First-principles data

compound  space group  functional  result
lanthanum indium aluminum selenide LaIn₂AlSe₆  C2/c, No. 15  r²SCAN+rVV10 shifted to the HSE06 gap  refractive index at 589 nm (at 22° from c) 2.89; refractive index at 589 nm (along b) 2.91; refractive index at 589 nm (at 46° from a) 3.06
lanthanum palladium hydride LaPd₂H₃  Cc, No. 9  r²SCAN shifted to the HSE06 gap  refractive index at 589 nm (at 5° from a) 3.00; refractive index at 589 nm (along b) 3.08; refractive index at 589 nm (nearly perpendicular to the ab plane) 4.83
sodium magnesium vanadium oxide NaMg₄V₃O₁₂  I4̄2d, No. 122  r²SCAN shifted to the HSE06 gap  refractive index at 589 nm (across c) 2.02; refractive index at 589 nm (along c) 1.95
CsO₇P₂Pd  C2, No. 5  r²SCAN shifted to the HSE06 gap  refractive index at 589 nm (at 5° from c) 1.64; refractive index at 589 nm (along b) 1.94; refractive index at 589 nm (nearly perpendicular to the bc plane) 1.96